Calculated properties

Formula  Space group  Theory  Mean intraband plasma frequency [eV]
Re-Rh compound ReRh  Pmma  r²SCAN, from the Fermi surface  5.74
PrRu2Si2  Fddd  r²SCAN, from the Fermi surface  3.30
scandium cobalt antimonide (ScCoSb)  F-43m  r²SCAN, from the Fermi surface  3.05
uranium zirconium carbide (UZr2C3)  C2/m  r²SCAN, from the Fermi surface  2.91
Ni-Al compound Ni5Al6  Immm  r²SCAN, from the Fermi surface  5.01
Ta4Co8Ga3Al  P4/mmm  r²SCAN, from the Fermi surface  3.13
HfNi  Pmma  r²SCAN, from the Fermi surface  4.30
Co-Cu-Al compound CoCu3Al4  P4/mmm  r²SCAN, from the Fermi surface  5.13
nickel silicide (Ni13Si3)  Im-3m  r²SCAN, from the Fermi surface  3.34
CsCl-type RuSi  -  r²SCAN, from the Fermi surface  5.69
Nb2FeAl3  Cmcm  r²SCAN, from the Fermi surface  2.78
C15 LaAl2  -  r²SCAN, from the Fermi surface  3.84
Fe-Al compound Fe5Al6  Immm  r²SCAN, from the Fermi surface  2.20
Fe-Co-Al compound Fe3Co4Al  R-3m  r²SCAN, from the Fermi surface  5.83
AlB2-type ThAl2  -  r²SCAN, from the Fermi surface  2.18
Ta2NiCuAl2  C2/m  r²SCAN, from the Fermi surface  3.43
Hf-Fe-Al compound HfFeAl  Cmcm  r²SCAN, from the Fermi surface  2.01
Re-Mn-Ir compound Re4MnIr5  Pmma  r²SCAN, from the Fermi surface  3.89
zirconium nickel silicide (Zr3Ni6Si2)  Im-3m  r²SCAN, from the Fermi surface  2.28
Fe-Al compound Fe3Al13  R3c  r²SCAN, from the Fermi surface  1.94
Sc-Fe-Co compound ScFeCo  Imma  r²SCAN, from the Fermi surface  3.86